First-principles data

## β-Si3N4(0001) with 6.0 NH2 and 6.0 NH per nm², reaction N-H* + Sb(OEt)3 → N-Sb(OEt)2* + EtOH (first ligand exchange), 1.50 nm² cell
r2SCAN+rVV10 results
zero-point vibrational energy (ZPVE) correction to the barrier height, measured from the adsorbed state: -0.11 eV
change in the transition-state energy on including ZPE, versus separated reactants: -0.10 eV
ZPE correction to the adsorption energy of the unreacted adsorbed state: 0.00 eV
ZPE(separated products) − ZPE(separated reactants): 0.00 eV

## SiO₂(101) (α-cristobalite, 4.9 single silanols/nm²), reaction Y-O-H* + SiH3(NiPr2) → Y-O-SiH3* + HNiPr2 (next cycle's ligand exchange; following O-H* + YCp3 → O-Y(C5H5)2* + CpH and then O-Y(C5H5)2* + H2O → O-Y(C5H5)(OH)* + CpH and then O-Y(C5H5)(OH)* + H2O → O-Y(OH)2* + CpH; the grafted Y is bonded to three O and one OH of the surface), 1.63 nm² cell
r2SCAN+rVV10 results
remark: a surface group had already gained or lost an atom, unlike in the equation; the reference surface relaxed to a lower form; the starting fragment isn't quite the equation's
ΔZPE (adsorbed reactants → transition state): -0.11 eV
vibrational zero-point contribution to the saddle-point energy relative to the reactants at infinite separation: -0.03 eV
ZPE correction to the pre-reaction adsorption energy: 0.07 eV
ZPE contribution to ΔE_rxn (separated products relative to separated reactants): 0.06 eV